Calculations on HfCuTlSe3 (Cmcm) with r2SCAN+rVV10 yield a magnetization M of 0.00 Bohr magnetons per atom.

Calculations on Sn2GeO6 (P42/mnm) with r2SCAN+rVV10 yield a shear modulus of 111 GPa and an elastic modulus (E) of 285 GPa.

With r2SCAN+rVV10, we obtain for ZnPbF6 (R-3) a magnetization M of 0.00 Bohr magnetons per atom.

With DFT-r2SCAN, we obtain for ReAl12Sr7O24Se2 (R3m) a theoretical band gap of 1.80 eV.

Calculations on a Lu2Ge2O7(132) slab (C2/m) with DFT-r2SCAN yield a surface energy σ of 1.24 J m-2.

Calculations on Ti8CdPb7O24 (P4mm) with B3LYP yield a theoretical band gap of 3.71 eV.

With DFT-HSE06, we obtain for In8WP7F48 (P-1) a theoretical band gap of 2.20 eV.

Calculations on Au5Cu7 (C2/m) with DFT-r2SCAN yield a cell volume per atom of 14.1 A^3/atom.

With r2SCAN+rVV10, we obtain for AlHF2 (C2/c) a formation energy per atom of -2.60 eV per atom.

Calculations on Zr5Pb3Ge (P63/mcm) with DFT-r2SCAN yield a cell volume per atom of 22.2 A^3/atom.

Calculations on a neutral Ge vacancy (VGe) in Cs2GeI4 (I4/mmm) (Ge-rich) with r2SCAN+rVV10 yield a ΔE_f of 0.60 eV.

Calculations on PdTe5 (P2/m) with r2SCAN+rVV10 yield a magnetization M of 0.00 Bohr magnetons per atom.

Calculations on orthorhombic VInO4 with DFT-HSE06 yield a B (HSE06) of 90 GPa, a shear modulus calculated with the HSE06 hybrid functional of 46 GPa and a HSE06 Young's modulus of 119 GPa. When it is measured, the bulk modulus is 69 GPa (CrVO4-type).

With DFT-r2SCAN, we obtain for Al2Pt3Ce (P6/mmm) (remark: the magnetic order is undecided) a magnetization M of 0.17 Bohr magnetons per atom.

With DFT-HSE06, we obtain for RhAs2 (P21/c) a theoretical minimum direct band gap of 0.77 eV and a theoretical fundamental gap including spin–orbit effects of 0.70 eV. In the lab, it shows an optical gap of 1.15 eV (300 K, direct).

Calculations on Al7LuGe8O28 (P1) (no spin) with DFT-HSE06 yield a formation energy per atom of -2.37 eV per atom.

With DFT-PBEsol, we obtain for Bi2Sc3S (Immm) a density of 7.03 g/cm³, an energy relative to competing phases of 93 meV atom⁻¹ and a Fermi-level density of states of 0.44 per eV per atom.

With DFT-r2SCAN, we obtain for AlPt7Ca2As3 (I-4m2) a cell volume per atom of 17.9 A^3/atom.

Calculations on a 3R-TaS2(0001) slab with r2SCAN+rVV10 yield a surface energy σ of 0.19 J m-2.

Calculations on PaNaO3 (Pm-3m) with DFT-r2SCAN yield a theoretical band gap of 3.34 eV.

Calculations on antifluorite K2O (Fm-3m) with DFT-r2SCAN yield a bulk modulus B_0 of 33 GPa.

With r2SCAN+rVV10, we obtain for MgAl(HAsO4)(AsO4)·2H2O (P21) a cell volume per atom of 10.3 A^3/atom.

Calculations on the (100) surface of rock-salt BaS (Fm-3m) with the study of adsorption in HSE06+D4 (starting from r2SCAN+rVV10's structures) yield a H adsorption energy (HSE06+D4) of 1.73 eV.

With DFT-r2SCAN, we obtain for NASICON-type Hf2Na4Si3O12 a magnetization M of 0.00 Bohr magnetons per atom.